Calculated properties

[r²SCAN on HSE06 geometries] α-Al2O3 (space group R-3c, no. 167), Tc_Al center, charge +3, spin 1/2, about C1 symmetry, nucleus: O with 1 Tc at 1.84 Å and 3 Al at 1.93 to 2.16 Å, 1.84 Å from the atom with the most spin (remark: in a test radical the isotropic part was over 25% off the all-electron value): ¹⁷O Fermi contact term = -8.54 MHz, anisotropic ¹⁷O hyperfine coupling constant b (A∥ = a + 2b) = -15.0 MHz
[HSE] monoclinic HfO2, Y_Hf-Mg_Hf complex, charge 0, spin 1/2, about C1 symmetry, nucleus: O with 1 O at 1.32 Å, 1 Hf at 2.26 Å and 1 Y at 2.39 Å, 1.32 Å from the atom with the most spin: ¹⁷O Fermi contact term = -41.7 MHz, anisotropic ¹⁷O hyperfine coupling constant b (A∥ = a + 2b) = -73.8 MHz, spin density integrated over the atom's Voronoi cell = 0.407 electrons, net s-electron spin within the atom's projector augmented-wave sphere = 0.008 electrons, p-orbital spin population in the atom's PAW sphere = 0.344 electrons
[DD-PBE0 on HSE06 geometries] ZrHfO4 (space group Pc, no. 7), Si_Hf-Al_Zr complex, polar orthorhombic phase, Hf and Zr in alternate (001) planes, charge 0, spin 1/2, about C1 symmetry, nucleus: O with 1 Si at 1.86 Å, 1 Hf at 2.10 Å and 1 Zr at 2.25 Å, 2.23 Å from the atom with the most spin (remark: a lower, rearranged state exists): ¹⁷O Fermi contact term = -47.0 MHz, anisotropic ¹⁷O hyperfine coupling constant b (A∥ = a + 2b) = -41.2 MHz, oxygen-17 quadrupole coupling constant (QCC) = -3.12 MHz, spin density integrated over the atom's Voronoi cell = 0.245 electrons
[DD-PBE0 on HSE06 geometries] monoclinic ZrO2 (space group P21/c), Mo on Zr's site, charge +1, spin 1/2, about C1 symmetry, nucleus: O with 1 Mo at 1.88 Å and 2 Zr at 2.20 to 2.22 Å, 1.88 Å from the atom with the most spin: ¹⁷O Fermi contact term = 3.05 MHz, anisotropic ¹⁷O hyperfine coupling constant b (A∥ = a + 2b) = -7.86 MHz, oxygen-17 quadrupole coupling constant (QCC) = 3.20 MHz, spin density integrated over the atom's Voronoi cell = 0.028 electrons
[DD-PBE0 on HSE06 geometries] β-Ga2O3 (space group C2/m), Ge on Ga's site next to interstitial O, charge 0, spin 1/2, on the Ga site with 4 O at a mean 1.84 Å, about C1 symmetry, nucleus: O with 1 Ge at 1.80 Å and 2 Ga at 1.92 to 1.94 Å, 2.47 Å from the atom with the most spin (remark: this charge is never the stable one): ¹⁷O Fermi contact term = -9.88 MHz, anisotropic ¹⁷O hyperfine coupling constant b (A∥ = a + 2b) = -5.14 MHz, oxygen-17 quadrupole coupling constant (QCC) = 6.45 MHz, spin density integrated over the atom's Voronoi cell = 0.026 electrons